Simulation summary

crystal  symmetry  system  method  mean nearest-neighbour (NN) spacing [Å]  slab thickness between the outermost nuclei [Å]  shortest nearest-neighbor distance [Å]
ordered Cd$_{0.6}$Zn$_{0.4}$S  #5  (100)-oriented surface, film thickness 8.9 Å  DFT-HSE06  2.308  9.074  2.129
O1 Zn1  #87  (110)-oriented surface, film thickness 11.6 Å  DFT-HSE06  1.909  9.551  1.887
ordered Cd$_{0.5}$Hg$_{0.5}$Se  #8  (010)-oriented surface, film thickness 10.8 Å  DFT-HSE06  2.619  9.108  2.583
Cl4 Cr1 Rb2  #139  (100)-oriented surface, film thickness 5.0 Å  DFT-r2SCAN  2.681  3.595  2.379
MgZr3Rh4  R-3m  (11-20) surface, 9.1 Å film  DFT-r2SCAN  2.683  7.289  2.586
Ti2VPd8  C2/m  (100) surface, 13.1 Å film  DFT-PBEsol  2.590  11.78  2.465
Sr2CoCuP2  P-6m2  (11-20) surface, 7.8 Å film  DFT-r2SCAN  2.486  6.312  2.194
W2RuNi  I4/mmm  (100) surface, 7.6 Å film  DFT-r2SCAN  2.595  5.608  2.576